DFT results

crystal & symmetry & case & functional & remark & result \\
\hline
HfZrAs4 (100) & Pmn21 & t_film = 7.3 Å & DFT (PBE) & doubtful & density of states within about 0.2 eV of the Fermi level 0.246 states/eV per atom \\
CuSn4 & Ccce & - & PBE+D3 & - & density of states within about 0.2 eV of the Fermi level 0.427 states/eV per atom \\
CoCuAl (110) & F-43m & t_film = 9.7 Å & DFT (PBEsol) & doubtful & density of states within about 0.2 eV of the Fermi level 0.708 states/eV per atom \\
Ba2PdO3 & Immm & - & DFT (PBE) & doubtful & density of states within about 0.2 eV of the Fermi level 0.157 states/eV per atom \\
TiAl (11-20) & P-6m2 & t_film = 10.1 Å & DFT (PBE) & - & density of states within about 0.2 eV of the Fermi level 0.850 states/eV per atom \\
rutile-type IrO2 (001) & - & t_film = 4.7 Å & DFT (PBE) & - & density of states within about 0.2 eV of the Fermi level 1.047 states/eV per atom \\
Hf4AgCu & C2/m & (100) surface, 11.3 Å film & DFT-LDA & - & density of states within about 0.2 eV of the Fermi level 1.500 states/eV per atom \\
TiPdSi2 & Pmc21 & - & DFT (PBE) & - & density of states within about 0.2 eV of the Fermi level 0.444 states/eV per atom \\
L10 NiPd (110) & P4/mmm & t_film = 7.5 Å & DFT (PBEsol) & - & density of states within about 0.2 eV of the Fermi level 1.668 states/eV per atom; spin polarisation near the Fermi level -73.10 %; largest spin moment on one atom 0.880 μB \\
W2MoSi6 (100) & C2/m & t_film = 11.7 Å & RPBE & - & density of states within about 0.2 eV of the Fermi level 0.429 states/eV per atom \\
In & - & (110) film, thickness ~10 Å, Ag replacing the outermost In atoms & DFT (PBE) & - & density of states within about 0.2 eV of the Fermi level 0.329 states/eV per atom \\
TaSnS4 & P2/m & sheet, N = 2 layers & r2SCAN meta-GGA & - & density of states within about 0.2 eV of the Fermi level 0.412 states/eV per atom \\
Hf3TiCN3 (110) & P4mm & t_film = 9.0 Å & r2SCAN+rVV10 & doubtful & density of states within about 0.2 eV of the Fermi level 0.338 states/eV per atom \\
Nb2Cr2CN & P4mm & - & r2SCAN meta-GGA & - & density of states within about 0.2 eV of the Fermi level 0.408 states/eV per atom \\
AuCuSn8 (010) & C222 & t_film = 5.8 Å & DFT (PBEsol) & - & density of states within about 0.2 eV of the Fermi level 0.446 states/eV per atom \\
theta-Al2Cu (101) & - & t_film = 9.5 Å & DFT (PBE) & - & density of states within about 0.2 eV of the Fermi level 0.401 states/eV per atom \\
WCTe & Cmc21 & sheet, N = 3 layers & PBE+D3(BJ) & - & density of states within about 0.2 eV of the Fermi level 0.530 states/eV per atom \\
TaGe2 & - & (0001) film, thickness ~9 Å, As replacing the outermost Ge atoms & DFT (PBEsol) & - & density of states within about 0.2 eV of the Fermi level 0.423 states/eV per atom \\
ZrNbN2 & P-6m2 & (11-20) surface, 6.1 Å film & r2SCAN meta-GGA & - & density of states within about 0.2 eV of the Fermi level 0.486 states/eV per atom \\
Heusler NbRu2Al (110) & - & t_film = 8.6 Å & vdW-DF-cx & - & density of states within about 0.2 eV of the Fermi level 0.555 states/eV per atom \\
TiGeSb & - & (100) film, slab thickness of about 7 Å & WC & - & density of states within about 0.2 eV of the Fermi level 0.751 states/eV per atom \\
Ga2CO & P3m1 & - & WC & - & density of states within about 0.2 eV of the Fermi level 0.121 states/eV per atom \\
ScAg & - & (110) film, about 12 Å thick, with Mg for the outermost Sc & DFT (PBE) & - & density of states within about 0.2 eV of the Fermi level 0.770 states/eV per atom \\
RuB2 (100) & Pmmn & t_film = 7.1 Å & DFT (PBEsol) & - & density of states within about 0.2 eV of the Fermi level 0.297 states/eV per atom \\
Ag & - & (111) film, thickness ~7 Å, Co replacing the outermost Ag atoms & WC & - & density of states within about 0.2 eV of the Fermi level 2.046 states/eV per atom; spin polarisation near the Fermi level -82.68 %; largest spin moment on one atom 1.976 μB \\
NbW2Mo3 & C2/m & - & DFT (PBEsol) & - & density of states within about 0.2 eV of the Fermi level 0.480 states/eV per atom \\
Ti2SiGe3 (100) & C2 & t_film = 8.6 Å & DFT (PBEsol) & - & density of states within about 0.2 eV of the Fermi level 0.519 states/eV per atom \\
orthorhombic OsB2 & Pmmn & - & MS2 & - & density of states within about 0.2 eV of the Fermi level 0.194 states/eV per atom \\
InBi & - & (100) film, slab thickness of about 12 Å & WC & doubtful & density of states within about 0.2 eV of the Fermi level 0.516 states/eV per atom \\
rock-salt ScS & Fm-3m & (110) surface, 3.6 Å film & r2SCAN+rVV10 & - & density of states within about 0.2 eV of the Fermi level 0.913 states/eV per atom \\
TaWN2 & Imm2 & - & DFT (PBEsol) & - & density of states within about 0.2 eV of the Fermi level 0.356 states/eV per atom \\
rock-salt ScC (001) & - & t_film = 13.9 Å & rVV10 & - & density of states within about 0.2 eV of the Fermi level 0.807 states/eV per atom \\